Computed values

At the DFT (PBEsol) level, chalcopyrite AgGaS2 in I-42d (-3% biaxial strain in the (110) plane) shows a calculated lowest direct band-gap energy E_dir of 1.045 eV. Experimentally, unstrained AgGaS2 (I-42d) has a band gap of 2.6 eV. According to HSE06 hybrid DFT, AlInO2 in I4mm has a calculated lowest direct band-gap energy E_dir of 3.528 eV.